Computed values

1. HfO₂ in the antipolar Pbca structure, dual-substituted on the cation sublattice with 9.38% Y and 9.38% P, 0 GPa, Hf₂₆Y₃P₃O₆₄ quasirandom supercell, single configuration: HSE06 on r2SCAN+rVV10 geometries (remark: not checked against measurements) energy relative to the m-phase 78.0 meV per formula unit
2. Ag-doped antipolar orthorhombic Pbca ZrO₂ with 6.25% Ag on the cation sites and 4.69% charge-compensating O vacancies on the O sites, 0 GPa, Zr₃₀Ag₂O₆₁ quasirandom supercell, single configuration: GGA-PBEsol (remark: not checked against measurements) energy relative to the m-phase 38.4 meV per formula unit